Computed values

* cubic La3Cu3Sb4 (I-43d): r2SCAN volumetric mass density 7.52 g cm⁻³, E_hull (compound itself excluded from the hull) -5 meV per atom, crystal binding energy relative to isolated atoms 4.32 eV/atom
* hexagonal Sr3Mn2As3H (P-62m): r2SCAN volumetric mass density 4.40 g cm⁻³, E_hull (compound itself excluded from the hull) 138 meV per atom, crystal binding energy relative to isolated atoms 3.42 eV/atom
* orthorhombic LiBiO2 (Iba2): r²SCAN+rVV10 magnetization M 0.00 μ_B/atom
* orthorhombic KCaI3 (Cmcm): PBE atomic volume 42.0 Å³/atom
* NaSrP (P-62m): HSE06 calculated smallest direct band-gap energy Eg,dir 2.04 eV
* tetragonal NaTc2As2 (I4/mmm): r2SCAN (remark: the magnetic order is undecided) magnetization M 0.00 μ_B/atom
* orthorhombic RbFeO2 (Ima2): r²SCAN linear response, Monte Carlo linear-response Néel temperature TN 1039 K
* trigonal RbInMo2O8 (P-3): r2SCAN magnetization M 0.00 μ_B/atom